1. Ta [Im-3m], Ge migration by the vacancy mechanism, path: the lowest for long-range travel, on Ta's site, paired with a vacancy of Ta: GGA-PBEsol (remark: this method missed its lab check) ΔVm (> 0 if the migration barrier rises under compression) 0.4 Å³, lowest slope of migration energy vs. tensile biaxial strain in the (110) plane among hop orientations -56 meV/%, biaxial strain sensitivity of the activation energy for migration, (110) plane, tension positive, signed maximum over orientations 50 meV/%, minimum strain derivative of the migration barrier over orientations, uniaxial stress along [100] (tensile strain positive) -3 meV/%, maximum strain derivative of the migration barrier over orientations, uniaxial stress along [100] (tensile strain positive) 2 meV/%
2. zinc-blende indium phosphide, migration of the Au interstitial, path: the lowest for long-range travel, charge +1: GGA-PBEsol (remark: a rival form or path lies close; the same calculation in r2SCAN missed its lab check) ΔVm (> 0 if the migration barrier rises under compression) -2.5 Å³, lowest slope of migration energy vs. tensile biaxial strain in the (001) plane among hop orientations 6 meV/%, biaxial strain sensitivity of the activation energy for migration, (001) plane, tension positive, signed maximum over orientations 11 meV/%, minimum strain derivative of the migration barrier over orientations, uniaxial stress along [110] (tensile strain positive) -15 meV/%, maximum strain derivative of the migration barrier over orientations, uniaxial stress along [110] (tensile strain positive) 21 meV/%
3. rhombohedral LaAlO3 [R-3c], Ga migration by the interstitial mechanism, path: the lowest for long-range travel, charge +1: HSE06 (remark: rough, as the host's stress is far from linear; a rival form or path lies close; not checked against measurements) ΔVm (> 0 if the migration barrier rises under compression) 4.9 Å³, biaxial strain sensitivity of the activation energy for migration, (001) plane, tension positive -163 meV/%, minimum strain derivative of the migration barrier over orientations, uniaxial stress along [100] (tensile strain positive) -106 meV/%, maximum strain derivative of the migration barrier over orientations, uniaxial stress along [100] (tensile strain positive) 59 meV/%
4. zinc-blende gallium arsenide [F-43m, No. 216], migration of the Ca interstitial, path: the lowest for long-range travel, charge +2: HSE06 (remark: the same calculation in r2SCAN missed its lab check) ΔVm (> 0 if the migration barrier rises under compression) 7.4 Å³, biaxial strain sensitivity of the activation energy for migration, (001) plane, tension positive -38 meV/%, minimum strain derivative of the migration barrier over orientations, uniaxial stress along [110] (tensile strain positive) -65 meV/%, maximum strain derivative of the migration barrier over orientations, uniaxial stress along [110] (tensile strain positive) 28 meV/%
5. zinc-blende ZnS [F-43m, No. 216], migration of the Ag interstitial, path: the lowest for long-range travel, charge +1: r²SCAN (remark: a rival form or path lies close; an unconfirmed saddle; not checked against measurements) ΔVm (> 0 if the migration barrier rises under compression) 3.9 Å³, biaxial strain sensitivity of the activation energy for migration, (001) plane, tension positive -15 meV/%, minimum strain derivative of the migration barrier over orientations, uniaxial stress along [110] (tensile strain positive) -22 meV/%, maximum strain derivative of the migration barrier over orientations, uniaxial stress along [110] (tensile strain positive) 6 meV/%